First-principles data

Task: estimate the r2SCAN+rVV10 result for Mo2 Nb1 Rh2 W1 [Imm2] (remark: doubtful: it includes the strain energy of another functional's geometry).
Answer: enthalpy of formation 0.05 eV/atom

Task: estimate the r2SCAN+rVV10 result for Co2 Te1 [Cmcm] (remark: doubtful: it includes the strain energy of another functional's geometry).
Answer: enthalpy of formation 0.02 eV/atom